Calculated properties

Task: estimate the DFT (PBEsol) result for a (1 2 1)-oriented surface of orthorhombic CaVO3.
Answer: surface energy 1.2 J/m²

Task: estimate the r2SCAN meta-GGA result for a (11-23)-oriented surface of CdIn4P4Se (R3m, #160) (remark: may be polar).
Answer: surface energy 0.8 J/m²

Task: estimate the r2SCAN+rVV10 result for a (2 0 -1)-oriented surface of Zn2Sn2As3P (C2, #5).
Answer: surface energy 0.8 J/m²

Task: estimate the r2SCAN meta-GGA result for the (211) surface of CaS3 (P-421m).
Answer: surface energy 0.3 J/m²

Task: estimate the r2SCAN+rVV10 result for a (10-10)-oriented surface of Y2Ni12Ge7 (P-6, #174) (without spin polarization).
Answer: surface energy 1.7 J/m²

Task: estimate the r2SCAN meta-GGA result for a (0 0 1)-oriented surface of Bi11AsF36 (C2, #5).
Answer: surface energy 0.3 J/m²

Q: What does r2SCAN meta-GGA give for a (2 1 2)-oriented surface of brown phase BaNd2CuO5 (remark: may be polar)?
A: The surface energy is 1.2 J/m².

Task: estimate the r2SCAN+rVV10 result for a (1 0 0)-oriented surface of TiSnS3 (Pnma, #62).
Answer: surface energy 0.4 J/m²

Q: What does r2SCAN meta-GGA give for a (1 1 0)-oriented surface of Be32OSe31 (P-43m, #215)?
A: The surface energy is 0.5 J/m².

Task: estimate the r2SCAN meta-GGA result for a (0 1 1)-oriented surface of LiMgVO4 (Cmcm, #63).
Answer: surface energy 0.8 J/m²

Q: What does r2SCAN+rVV10 give for the (0001) surface of RbIn (R-3m)?
A: The surface energy is 0.1 J/m².

Task: estimate the r2SCAN+rVV10 result for a (10-14)-oriented surface of KScO2 (R-3m, #166).
Answer: surface energy 0.8 J/m²

Q: What does r2SCAN meta-GGA give for a (1 1 0)-oriented surface of Tl2Cu2SnTe4 (Fmm2, #42)?
A: The surface energy is 0.2 J/m².

Task: estimate the r2SCAN+rVV10 result for the (100) surface of BaPo (Fm-3m).
Answer: surface energy 0.4 J/m²

Task: estimate the r2SCAN+rVV10 result for a (1 0 2)-oriented surface of Ba5In4Bi5 (P4nc, #104).
Answer: surface energy 0.6 J/m²

Q: What does r2SCAN meta-GGA give for a (0001)-oriented surface of Rh2Pd3 (R-3m, #166)?
A: The surface energy is 1.5 J/m².

Q: What does r2SCAN meta-GGA give for a (1 0 1)-oriented surface of Lu7Bi8ZrO32 (I222, #23)?
A: The surface energy is 1.1 J/m².

Q: What does r2SCAN meta-GGA give for a (2 0 1)-oriented surface of GdCuSb2 (P4/nmm, #129)?
A: The surface energy is 0.8 J/m².

Q: What does r2SCAN meta-GGA give for a (1 1 0)-oriented surface of Nb2W3Mo4 (I4/mmm, #139)?
A: The surface energy is 3.1 J/m².

Task: estimate the r2SCAN meta-GGA result for a (1 0 0)-oriented surface of Cr3Si-type Zr3Hg.
Answer: surface energy 1.8 J/m²

Task: estimate the r2SCAN meta-GGA result for the (100) surface of Th2S3-type Ti2O3 (Pnma).
Answer: surface energy 1.7 J/m²

Task: estimate the r2SCAN meta-GGA result for a (1 1 0)-oriented surface of CdSiAsP (I212121, #24).
Answer: surface energy 0.7 J/m²

Q: What does r2SCAN meta-GGA give for a (1 0 2)-oriented surface of Ru2VIn (P4/mmm, #123)?
A: The surface energy is 2.1 J/m².

Q: What does r2SCAN meta-GGA give for a (1 1 1)-oriented surface of Mg8Hg3BeSe12 (P1, #1)?
A: The surface energy is 0.5 J/m².